Simulation summary

When MoAsF (space group R3m) (+2.25% uniaxial strain along [1-100]) is calculated with rVV10, the strain energy Es is 3.911 meV atom⁻¹ and the uniaxial stress (+ tensile, − compressive) is 3.415 GPa. When Na2Zn2CSe (space group P4mm) (-1.5% uniaxial strain along [110]) is calculated with GGA-PBEsol, the strain energy Es is 1.105 meV atom⁻¹ and the uniaxial stress (+ tensile, − compressive) is -1.342 GPa. When fluorite-type SrCl2 (space group Fm-3m) (+1.5% shear strain between [110] and [001]) is calculated with GGA-PBE, the strain energy Es is 0.183 meV atom⁻¹ and the shear stress is 0.129 GPa. When Na2AgI3 (space group P-3m1) (-0.8% biaxial strain in the (0001) plane) is calculated with SevenNet-0 (machine-learned potential), the strain energy Es is 0.292 meV atom⁻¹ and the direction-averaged in-plane stress σip (positive for tension) is -0.192 GPa. When a nanosheet of BiSb5Te9 (+2% uniaxial strain along a shortest lattice vector, other dimensions held) is calculated with PET-OMat-S (machine-learned potential), the strain energy Es is 2.126 meV atom⁻¹ and the σ2D (uniaxial, tensile positive) is 0.989 N/m. We ran PET-OMat-S (machine-learned potential) on Fe5Co6Pt2Ni (space group P4mm) (-1.5% uniaxial strain along [110]) and found that its strain energy Es is 1.293 meV atom⁻¹ and its uniaxial stress (+ tensile, − compressive) is -2.274 GPa. We ran PET-OMAD-S (machine-learned potential) on LaH2F (space group P6/mmm) (+1% uniaxial strain along [11-20]) and found that its strain energy Es is 0.345 meV atom⁻¹ and its uniaxial stress (+ tensile, − compressive) is 0.698 GPa. When Al3GaP4 (space group Cm) (+3.6% uniaxial strain along [010], other dimensions held) is calculated with GGA-PBEsol, the strain energy Es is 11.91 meV atom⁻¹ and the uniaxial stress (+ tensile, − compressive) is 5.130 GPa. When Ga4Al2P3Sb3 (space group P-4m2) (+2.4% uniaxial strain along [110]) is calculated with GGA-PBE, the strain energy Es is 3.057 meV atom⁻¹ and the uniaxial stress (+ tensile, − compressive) is 1.713 GPa. When PbCl2-type calcium fluoride (-3% uniaxial strain along [010], other dimensions held) is calculated with PET-OMat-S (machine-learned potential), the strain energy Es is 3.998 meV atom⁻¹ and the uniaxial stress (+ tensile, − compressive) is -3.396 GPa. When Ru3Rh2Al5 (space group P4/mmm) (+2% biaxial strain in the (100) plane) is calculated with r²SCAN (remark: doubtful: it includes the strain energy of another functional's geometry), the strain energy Es is 9.421 meV atom⁻¹. We ran PET-OMAD-S+D3(BJ) (machine-learned potential) on cubic BaTiO3 (space group Pm-3m) (+0.5% uniaxial strain along [110]) and found that its strain energy Es is 0.285 meV atom⁻¹ and its uniaxial stress (+ tensile, − compressive) is 1.477 GPa. We ran GGA-PBEsol on Y3AlO6 (space group R3) (+1.6% biaxial strain in the (0001) plane, other dimensions held) and found that its strain energy Es is 8.066 meV atom⁻¹ and its direction-averaged in-plane stress σip (positive for tension) is 6.613 GPa. When Co4Al3Si (space group R3) (+1.6% biaxial strain in the (0001) plane, other dimensions held) is calculated with SevenNet-l3i5 (machine-learned potential), the strain energy Es is 7.535 meV atom⁻¹ and the direction-averaged in-plane stress σip (positive for tension) is 6.073 GPa. We ran PET-OMat-S (machine-learned potential) on Co3NiB2 (space group Fmm2) (+0.75% uniaxial strain along [010]) and found that its strain energy Es is 0.466 meV atom⁻¹ and its uniaxial stress (+ tensile, − compressive) is 2.379 GPa. When Y3Ru (space group Pnma) (-1% biaxial strain in the (001) plane) is calculated with PET-MAD-S 1.6 (machine-learned potential), the strain energy Es is 1.458 meV atom⁻¹ and the direction-averaged in-plane stress σip (positive for tension) is -0.846 GPa. We ran MACE-MPA-0+D3(BJ) (machine-learned potential) on SnPtS4 (space group P2/m) (-2.25% biaxial strain in the (001) plane, other dimensions held) and found that its strain energy Es is 8.510 meV atom⁻¹ and its direction-averaged in-plane stress σip (positive for tension) is -3.075 GPa. When infinite-layer CaCuO2 (-4.5% biaxial strain in the (100) plane, other dimensions held) is calculated with PET-MAD-S 1.6 (machine-learned potential), the strain energy Es is 50.69 meV atom⁻¹ and the direction-averaged in-plane stress σip (positive for tension) is -17.77 GPa. When silica (space group I-4) (-1.5% biaxial strain in the (110) plane) is calculated with non-SCC DFTB (tight binding) (remark: doubtful), the strain energy Es is 1.376 meV atom⁻¹ and the direction-averaged in-plane stress σip (positive for tension) is -0.949 GPa. We ran PET-OMAD-S (machine-learned potential) on tantalum pentoxide (space group Cmmm) (+2% biaxial strain in the (100) plane, other dimensions held) and found that its strain energy Es is 18.64 meV atom⁻¹ and its direction-averaged in-plane stress σip (positive for tension) is 10.39 GPa. We ran GGA-PBE on beta-tin nitride (space group P6_3/m) (+1.5% uniaxial strain along [0001], other dimensions held) and found that its strain energy Es is 2.894 meV atom⁻¹ and its uniaxial stress (+ tensile, − compressive) is 3.491 GPa. When a nanosheet of gallium selenide (+1.6% biaxial strain in its plane) is calculated with PBE+D4, the strain energy Es is 3.930 meV atom⁻¹ and the average in-plane stress σ2D (+ tensile, − compressive) is 1.365 N/m. We ran PET-OMat-S+D3(BJ) (machine-learned potential) on In8PAs7 (space group R3) (-0.75% uniaxial strain along [1-100]) and found that its strain energy Es is 0.314 meV atom⁻¹ and its uniaxial stress (+ tensile, − compressive) is -0.509 GPa. We ran SevenNet-l3i5 (machine-learned potential) on MgCdZn2O4 (space group Pm) (-0.8% biaxial strain in the (001) plane) and found that its strain energy Es is 0.778 meV atom⁻¹ and its direction-averaged in-plane stress σip (positive for tension) is -1.154 GPa.